Calculated properties

We ran HISS+SOC on hexagonal Hf4AlSiC2 [P-6m2, no. 187] (with the lattice vectors of Ti4AlSiC2) and found that its calculated band gap is 0.0 eV.
When trigonal Rh2In2Sn [P-3m1, no. 164] is calculated with hybrid DFT (HSE06), the calculated band gap is 0.0 eV.
We ran DFT (r2SCAN) on trigonal BaMgAu2Zn2 [P-3m1, no. 164] and found that its calculated band gap is 0.0 eV.
When tetragonal CuGa2AsS2 [I-4m2, no. 119] is calculated with hybrid DFT (HSE06), the calculated band gap is 1.2 eV.
When monoclinic ZrPtSSe3 [Pm, no. 6] (with the lattice vectors of TiPtSSe3) is calculated with HSE12s, the calculated band gap is 0.5 eV.
When rhombohedral ordered AlP0.8Sb0.2 [R3m, no. 160] (biaxially strained by +0.5% in the (0001) plane) is calculated with DFT (r2SCAN), the calculated band gap is 0.3 eV.
When trigonal ordered Na0.5Li0.5TaS2 [P-3m1, no. 164] (-1.5% (0001) biaxial strain, out-of-plane dimension fixed) is calculated with LDA+SOC, the calculated band gap is 0.6 eV.
We ran hybrid DFT (HSE06) on Ni6Cu2C [Fm-3m] and found that its calculated band gap is 0.0 eV.